{"compound": "Sr2Cu3O5", "space_group": "Cmmm", "method": "r²SCAN", "bulk modulus [GPa]": 116}
{"compound": "CaWO4", "space_group": "I41/a", "method": "HSE", "theoretical band gap [eV]": 5.68}
{"compound": "Sr2Rh3", "space_group": "Cmce", "method": "r²SCAN", "shear modulus [GPa]": 28, "Young's modulus [GPa]": 75}
{"compound": "Zn8Se7S (110)", "space_group": "F-43m", "method": "r²SCAN", "surface energy [J/m²]": 0.43}
{"compound": "NiSi2", "space_group": "Fm-3m", "system": "compare: elements", "method": "RPBE", "band gap in RPBE [eV]": 0.00}
{"compound": "Bi3InTa12O36 (010)", "space_group": "Cm", "method": "r²SCAN", "remark": "perhaps lowered by a distortion", "surface energy [J/m²]": 0.84}
{"compound": "Fe2V4O13 (110)", "space_group": "P21/c", "method": "r2SCAN+U", "adsorption energy of H on an anion [eV]": -1.33}
{"compound": "Ir3S8", "space_group": "R-3", "method": "r²SCAN", "net magnetic moment [μB per atom]": 0.00}